Compound & Symmetry & Method & Density of states at the Fermi level [per eV per atom] \\
\hline
monoclinic Ca1 Ga7 & C2/m & r2SCAN & 0.29 \\
trigonal Au2 Ga2 La1 Zn1 & P-3m1 & r2SCAN & 0.45 \\
Fe3Ga4 & C2/m & r2SCAN & 0.35 \\
cubic Cu8 S5 Te1 & F-43m & r2SCAN & 0.29 \\
orthorhombic Rh3 Ru1 Sc4 & Pmmm & r2SCAN & 0.30 \\
rhombohedral Cu4 Ge2 Mg1 & R-3m & r2SCAN & 0.31 \\
LaScNi2Si4 & Amm2 & r2SCAN & 0.36 \\
monoclinic Ag2 Mg1 Sr2 & C2/c & r2SCAN & 0.54 \\